Calculated properties

compound  system  theory  remark  result
clean Mo(110)  O atom (in C11H10Co2O5; bonded to C, and to 2 Mo of the surface) of the adsorbed product of the step CCTBA → CO* + C11H10Co2O5* (CCTBA dissociates at its Co-C bond), areal coverage of 0.89 per square nanometer  PBEsol ΔSCF on r2SCAN+rVV10 geometries  not checked against measurements; the product may have lower forms  ΔEB(O 1s) + Φ(adsorbate-free surface), relative to gaseous Co2(CO)6(HC≡CtBu), O bonded to C -3.29 eV
amorphous In-Ga-Zn oxide (In:Ga:Zn = 5:1:6)  O atom (neighbours Ga at 1.85 Å (which has 4 O), Zn at 2.10 Å (4 O), Zn at 2.11 Å (4 O), In at 2.48 Å (6 O); 1.64 Å from the defect) at an O vacancy (charge +2; the missing O was bonded to 1 In, 1 Ga and 2 Zn; nearest metals Zn at 1.9 Å, Zn at 2.2 Å, Ga at 2.4 Å, In at 2.6 Å and Zn at 3.1 Å)  HSE06 ΔSCF on r2SCAN geometries  not checked against measurements; a learned potential made the glass; without the cell's charged background, about 0.2 eV higher per unit of positive charge  O 1s core-level binding energy shift relative to the O average in the defect-free film 0.67 eV
rutile SnO2(110) bearing terminal and bridging OH at 4.7 and 4.7 nm⁻² respectively  O atom (in CH3O3S; bonded to S, and to Sn of the surface) of the adsorbed product of the step OH* + MeSO3H → O3SMe* + H2O, areal coverage of 0.78 per square nanometer  PBEsol ΔSCF on r2SCAN+rVV10 geometries  not checked against measurements; the product may have lower forms  core-level shift (CLS) of O 1s with respect to O bound to S in the free methanesulfonic acid molecule -1.26 eV
amorphous In-Zn mixed oxide with a molar In-to-Zn ratio of 5:1  O atom (neighbours Zn at 1.94 Å (which has 4 O), Zn at 1.98 Å (4 O), In at 2.21 Å (6 O), In at 2.26 Å (5 O); 2.57 Å from the defect) at interstitial H (charge -1; as H on metal; nearest metals Zn at 1.7 Å, In at 2.0 Å, Zn at 2.5 Å, Zn at 3.2 Å and In at 3.3 Å)  r2SCAN ΔSCF  not checked against measurements; a learned potential made the glass; usually not the lowest form at this charge; without the cell's charged background, about 0.2 eV higher per unit of positive charge  O 1s core-level binding energy shift relative to the O average in the defect-free film -0.25 eV
Al2O3/GaN(0001) interface  O atom (bonded to 3 Al at 1.73 to 1.86 Å; 3.0 Å from the defect's centre; 2.9 Å into the amorphous Al2O3 from the interface at the Ga face (0001) of GaN) at an O vacancy with added H (charge +1; 0.7 Å into the amorphous Al2O3 from the interface at the Ga face (0001) of GaN) in a stack  PBEsol ΔSCF on HSE06 geometries  atoms' shifts narrowly missed their lab check; one small model of the interface; the glass has partly ordered  O 1s core-level shift relative to the same atom in the defect-free structure 0.54 eV; O 1s chemical shift due to initial-state effects, relative to the same atom in the defect-free system 0.57 eV; final-state contribution to the O 1s core-level shift relative to the same atom without the defect -0.03 eV
non-crystalline In–Ga–Zn oxide with [In]:[Ga]:[Zn] = 10:1:1  O atom (neighbours In at 2.11 Å (which has 5 O), In at 2.17 Å (5 O), In at 2.17 Å (6 O), In at 2.18 Å (6 O)), no defects, quench #6  LAK ΔSCF on r2SCAN geometries  not checked against measurements; a learned potential made the glass  O 1s core-level binding energy shift relative to the O average in the defect-free film 0.30 eV
amorphous In-Ga mixed oxide with a molar In-to-Ga ratio of 1:2  O atom (of those within 4 Å) whose 1s level changes most at an O vacancy holding one H (charge +1)  LAK ΔSCF on r2SCAN geometries  not checked against measurements; a learned potential made the glass; without the cell's charged background, about 0.2 eV higher per unit of positive charge; some sites aren't minima in HSE06; some sites include a lasting rearrangement of the glass  ΔEB(O 1s) relative to the O average in the defect-free film (mean of 24 sites) 0.27 eV; O 1s core-level binding energy shift relative to the O average in the defect-free film (minimum over 24 sites) -1.05 eV; O 1s chemical shift with respect to the average O 1s binding energy in the defect-free film, highest of 24 sites 1.08 eV; O 1s ⟨ΔEb⟩ over the 6 sites with bonds to 3 Ga (zero at the mean O binding energy of the film without defects) 0.49 eV; ΔBE(O 1s) vs. the defect-free film's O mean, avg. of the 3 sites bonded to 2 In + 1 Ga -0.25 eV; ΔBE(O 1s) vs. the defect-free film's O mean, avg. of the 3 sites bonded to 2 In + 2 Ga 0.25 eV
amorphous In-Ga mixed oxide with a molar In-to-Ga ratio of 1:5  O atom (neighbours Ga at 1.86 Å (which has 4 O), Ga at 1.87 Å (5 O), Ga at 2.09 Å (5 O)), no defects, quench #3  HSE06 ΔSCF on r2SCAN geometries  not checked against measurements; a learned potential made the glass  O 1s core-level binding energy shift relative to the O average in the defect-free film -0.09 eV